With DFT (r2SCAN), we obtain for an O interstitial defect (Oᵢ) in AlN (charge -2) an O–Al interatomic distance (3 closest Al neighbours) of 1.79 Å, a spring constant along the O–Al axis for each of the 3 nearest Al atoms of 11.0 eV/Å², an O–N interatomic distance (3 closest N neighbours) of 2.33 Å, a spring constant along the O–N axis for each of the 3 nearest N atoms of 9.1 eV/Å², a 4th to 6th shortest O–N interatomic distance of 2.41 Å and an O–N stretching force constant for the 4th to 6th nearest N atoms of 7.3 eV/Å².